Within DFT-PBEsol, ScZrC2 (space group R-3m) is found to have a ρ of 5.273 g cm⁻³, a mean NN distance of 2.321 Å, a unit-cell edge length a of 3.296 Å, a unit cell dimension c of 16.09 Å and a Zr-site bond length averaged over the 6 nearest neighbours of 2.315 Å.